Simulation summary

[HSE06 with spin–orbit coupling] Ca2Bi (I4/mmm, No. 139), electrons in the conduction band: Seebeck coefficient S at T = 900 K and doping concentration 1e+18 cm⁻³ = -196 uV/K, Seebeck coefficient S at T = 900 K and doping concentration 1e+19 cm⁻³ = -226 uV/K, Seebeck coefficient S at T = 900 K and doping concentration 1e+20 cm⁻³ = -223 uV/K, Seebeck coefficient S at T = 900 K and doping concentration 1e+21 cm⁻³ = -85 uV/K
[r2SCAN with spin–orbit coupling] Hg2Ge2AsP3 (C2), holes (remark: The undoped crystal's own electrons and holes change the coefficient by 10 μV/K or more up to 10¹⁸ per cm³ at 300 K, up to 10¹⁹ at 600 K and up to 10¹⁹ at 900 K, and the second set's often at heavier doping and lower temperature too. Those values, of which some even have their sign reversed, hang on the gap, and on giving electrons and holes the same relaxation time. r2SCAN usually makes a gap too narrow. HSE06 gives these bands a gap of 0.49 eV): Seebeck coefficient S at T = 900 K and doping concentration 1e+18 cm⁻³ = -47 uV/K, Seebeck coefficient S at T = 900 K and doping concentration 1e+19 cm⁻³ = 144 uV/K, Seebeck coefficient S at T = 900 K and doping concentration 1e+20 cm⁻³ = 229 uV/K, Seebeck coefficient S at T = 900 K and doping concentration 1e+21 cm⁻³ = 110 uV/K
[r²SCAN] MgIn2F8 (C2/m, No. 12): first moment of the normalized magnesium partial phonon density of states = 345 cm-1, first moment of the normalized indium partial phonon density of states = 179 cm-1, first moment of the normalized fluorine partial phonon density of states = 303 cm-1
[r2SCAN with spin–orbit coupling] BaSr2AsN (P4/mmm, No. 123), electrons in the conduction band (remark: The undoped crystal's own electrons and holes change the coefficient by 10 μV/K or more up to 10¹⁸ per cm³ at 300 K, up to 10¹⁹ at 600 K and up to 10²⁰ at 900 K, and the second set's often at heavier doping and lower temperature too. Those values hang on the gap, and on giving electrons and holes the same relaxation time. r2SCAN usually makes a gap too narrow. HSE06 gives these bands a gap of 0.50 eV): Seebeck coefficient S at T = 300 K and doping concentration 1e+18 cm⁻³ = -134 uV/K, Seebeck coefficient S at T = 300 K and doping concentration 1e+19 cm⁻³ = -173 uV/K, Seebeck coefficient S at T = 300 K and doping concentration 1e+20 cm⁻³ = -67 uV/K